Simulation summary

## PtTlAsO6(11-20) surface (P312), film thickness 10.2 Å
DFT-HSE06 results
mean distance to the nearest neighbour: 1.874 Å
distance between the film's outermost nuclei: 9.472 Å
shortest distance between two atoms: 1.705 Å

## Ta4ZrC5(110) surface (I4/mmm), film thickness 9.0 Å
PET-OMAD-S (machine-learned potential) results
surface energy: 1.61 J/m2

## Pt8Ir(110) surface (I4/mmm), film thickness 11.7 Å
r²SCAN+SOC results
density of states within about 0.2 eV of the Fermi level: 1.563 states/eV per atom

## V5Ge(100) surface (Cmmm), film thickness 8.2 Å
DFT-PBEsol results
computed band gap: 0.00 eV

## AgGeSiP3 (Cm), Fe substituting for Ge, 25% Fe
AM05 results
density of states within about 0.4 eV of the Fermi level: 0.255 states/eV per atom
spin polarisation near the Fermi level: 1.30 %

## Zn4Pd2Pt3(11-20) surface (P-3m1), film thickness 4.3 Å
DFT-r2SCAN results
computed band gap: 0.00 eV

## VNbTa2N4 (P-6m2), Mn atom occupying a vanadium lattice site (Mn(V)), 1 out of 4
PBEsol+SOC results
remark: doubtful
net spin moment of the cell: 1.927 μB

## MnFeRh4Al2 (P4/mmm), Co substituting for Mn, 1 in 4
BEEF-vdW results
density of states within about 0.4 eV of the Fermi level: 0.523 states/eV per atom
spin polarisation near the Fermi level: -39.46 %
net spin moment of the cell: 33.98 μB
largest spin moment on one atom: 3.676 μB

## Au4Mn3 (I4/mmm)
DFT-PBEsol results
remark: not the ground state
lowest optical phonon at the zone centre (negative if imaginary): 63.13 cm⁻¹

## NbTi4N4(100) surface (I4/m), film thickness 13.3 Å
HSE03 results
computed band gap: 0.00 eV

## YRuO4 (P21/c), (001) surface, 7.2 Å film
DFT-HSE06 results
remark: doubtful
computed band gap: 0.32 eV

## TaSrBa2O6 (C2/m)
DFT-r2SCAN results
lattice constant a: 10.54 Å
lattice constant b: 6.089 Å
lattice constant c: 6.206 Å
density: 6.480 g/cm³
mean distance to the nearest neighbour: 2.171 Å
β of the conventional cell: 124.7 °